[LAK with a full core hole on r2SCAN geometries] In-Ga-O in the amorphous phase (In:Ga at. ratio 1:5), O atom (neighbours Ga at 1.82 Å (which has 5 O), Ga at 1.85 Å (5 O)), defect-free, quenched sample 5, 1 eV broadening, energy scale calibrated to ZnO's measured peak (remark: not checked against measurements; a learned potential made the glass): oxygen K-edge photoabsorption cross section at peak 1 of 3 = 1.22 Mb, absolute height of the 2nd of 3 peaks in the oxygen K-edge absorption spectrum = 0.65 Mb, O K-edge XANES peak cross-section (peak 3 of 3) = 0.48 Mb
[binary-encounter-Bethe (BEB) theory on G0W0 levels//ωB97X-D3(BJ)] gaseous (CH2SiH2)3, name: 1,3,5-trisilacyclohexane (remark: not checked against measurements): k_ion (Maxwellian electrons, k_BT = 2 eV) = 4.7e-16 m³/s, k_ion (Maxwellian electrons, k_BT = 3 eV) = 4.3e-15 m³/s, k_ion (Maxwellian electrons, k_BT = 5 eV) = 3e-14 m³/s, k_ion (Maxwellian electrons, k_BT = 10 eV) = 1.6e-13 m³/s
[ωB97M-V//r2SCAN+rVV10] SiHMe3 adsorbed on bare β-Si3N4(0001), coverage 0.67 per nm², reacted: split into SiC2H7 (on N and Si) and CH3 (on Si), 1 Si-C bond opened (remark: not checked against measurements; the surface is metastable, as it has a lower form; other products may be lower): adsorption energy of the reacted state relative to the gas-phase molecule (negative if exothermic) = -4.43 eV
[PBEsol on HSE06 geometries] hexagonal lanthana, Ge replacing La complexed with F replacing O, charge +1, spin 1/2, on the O site with 6 La at a mean 2.73 Å, about Cs symmetry, nucleus: La with 7 O at 2.34 to 2.70 Å, 3.48 Å from the atom with the most spin (remark: this charge is never the stable one; the isotropic part lacks core polarization): isotropic hyperfine constant a_iso of ¹³⁹La = 21.1 MHz, axial component T of the ¹³⁹La A-tensor (A∥ = a_iso + 2T) = 0.64 MHz
[HSE06 on r2SCAN geometries] excess La atom in non-crystalline SrTiO3, charge +3, Fermi level at mid-gap, mean over cells' lowest sites (remark: not checked against measurements; a learned potential made the glass): dissolution energy with respect to a free La atom = -9.58 eV
[PBEsol ΔSCF on r2SCAN+rVV10 geometries] unpassivated germanium (100) in the p(2×2) tilted-dimer structure, N atom (bonded to 2 C and Hf, and to Ge of the surface; one of 2 alike) of intact adsorbed Hf(NMe2)4, coverage 0.78 per nm² (remark: its lab check passed, but had no case like this): N 1s core ionization energy (relative to the vacuum level of the surface with no adsorbate, calibrated using one experimental peak) = 403.82 eV
[HSE06 on r2SCAN geometries] CdTe (cadmium telluride) [F-43m], In substituting for Cd at the Cd core of a 30° Shockley partial, Burgers vector 1/6⟨112⟩, line along ⟨110⟩, glide plane (111), core structure: glide set, unreconstructed, one defect per 18.5 Å of line (remark: not checked against measurements): lowest-formation-energy charge state in the dislocation core, E_F at midgap = 1 e, ground-state charge of the defect in bulk material away from the dislocation, E_F at the middle of the band gap = 1 e
[G0W0@ωB97X-D3(BJ)//ωB97X-D3(BJ)] gaseous Se(NHMe)2, name: bis(methylamido)selenium: BE of occupied level 1 (levels counted from the highest, degeneracies grouped) = 8.6 eV, BE of occupied level 2 (levels counted from the highest, degeneracies grouped) = 9.2 eV, BE of occupied level 3 (levels counted from the highest, degeneracies grouped) = 10.2 eV, BE of occupied level 4 (levels counted from the highest, degeneracies grouped) = 11.8 eV, BE of occupied level 5 (levels counted from the highest, degeneracies grouped) = 13.4 eV, BE of occupied level 6 (levels counted from the highest, degeneracies grouped) = 14.2 eV
[DFT-HSE06] monoclinic HfO2 [P21/c], N on O's site next to Ti on Hf's site, charge +2, spin 1/2, on the O site with 3 Hf at a mean 2.08 Å, about C1 symmetry, nucleus: N with 1 O at 1.37 Å, 1 Ti at 2.01 Å and 1 Hf at 2.34 Å, part of the defect and with the most spin: net p-electron spin within the atom's projector augmented-wave sphere = 0.540 electrons
[r2SCAN-D4//ωB97X-D3(BJ)] the gas-phase reaction Ru(C2H5)Cp(CO)2 + Si(NH2)(OSiH3)3 → Ru(NHSi(OSiH3)3)Cp(CO)2 + C2H6, second reactant: a molecular model of an amino group on oxide; surface modeled: silicon oxynitride (remark: not checked against measurements): enthalpy change at 298 K from the separated reactants to the singlet activated complex of step 3 of 3 = 36.8 kJ mol⁻¹
[r2SCAN+rVV10] bare Co(0001), surface Co atom (bonded to 9 Co, and to C and Co of the adsorbate; level with the adsorbate-free surface's top heavy atom; one of 3 alike) beside the adsorbed product of the step CCTBA → CO* + C11H10Co2O5* (CCTBA dissociates at its Co-C bond), coverage 1.19 per nm² (remark: the product may have lower forms): minimum bond distance r_min(Co–Co) = 2.37 angstrom, Co-Co bond length (max) = 2.61 angstrom, Co–C(ads) bond length = 1.98 angstrom, bond distance r(Co–Co) to the adsorbate = 2.40 angstrom
[r2SCAN+rVV10] wurtzite AlN (0001) slab model (space group P63mc, 7 cation layers, no substrate), 2×2 cell, with 3 × (OH⁻ added on the positive face and H⁺ added on the negative face), doped with 1 In for Al per 33 Å² cell, dopants in the outermost cation layer at the polarization's negative face (remark: not checked against measurements): mean change on doping in the bond vectors of cation layer 1, counted from the polarization's positive face = 0.00 angstrom, mean change on doping in the bond vectors of cation layer 2, counted from the polarization's positive face = 0.00 angstrom, mean change on doping in the bond vectors of cation layer 3, counted from the polarization's positive face = 0.00 angstrom, mean change on doping in the bond vectors of cation layer 4, counted from the polarization's positive face = 0.01 angstrom, mean change on doping in the bond vectors of cation layer 5, counted from the polarization's positive face = 0.02 angstrom, mean change on doping in the bond vectors of cation layer 6, counted from the polarization's positive face = 0.06 angstrom
[DFT-HSE06] Al_Si near the interface of the Si3N4-capped polar faces of Al0.25Ga0.75N, 1.7 Å into the amorphous Si3N4 from interface 1, the metal face, (0001), of Al0.25Ga0.75N against Si3N4, at a site bonded to 4 N (remark: one site in one model; involves a charge at which the stack's own anions bond to each other; this method missed its lab check): spacing of the (q/q−1) and (q+1/q) charge transition levels, U_eff = ε(q/q−1) − ε(q+1/q), at q = 0 = 0.58 eV
[BEEF-vdW on rev-vdW-DF2 geometries] bare (1-102) surface of α-Al2O3, ordered monolayer of the sulfonic acid C4H10O3S (R-SO3H → RSO3* + H*, R = butyl, H* on a surface anion) (remark: this kind of calculation missed its lab check): preferred areal density based on per-molecule energy (2.74 versus 4.11) = 4.11 molecules/nm²
[PBEsol on HSE06 geometries] monoclinic gallium(III) oxide, Se replacing O, charge +3, spin 1/2, on the O site with 3 Ga at a mean 1.91 Å, about C1 symmetry, nucleus: O with 1 Se at 1.78 Å and 2 Ga at 1.96 to 2.21 Å, 1.78 Å from the atom with the most spin (remark: this charge is never the stable one): isotropic hyperfine interaction with the oxygen-17 nucleus = -6.46 MHz, anisotropic ¹⁷O hyperfine coupling constant b (A∥ = a + 2b) = -15.2 MHz, ¹⁷O quadrupole coupling constant = -8.79 MHz, spin density integrated over the atom's Voronoi cell = 0.086 electrons
[r2SCAN on HSE06 geometries] h-boron nitride, C replacing N complexed with Be replacing B, at the measured lattice, charge 0, spin 1, about C2v symmetry, nucleus: N with 2 B at 1.41 to 1.42 Å and 1 Be at 1.51 Å, 2.75 Å from the atom with the most spin, mean of 2 alike (remark: the ground state is unsure): quadrupolar coupling constant C_Q for nitrogen-14 = -1.79 MHz, spin density integrated over the atom's Voronoi cell = 0.047 electrons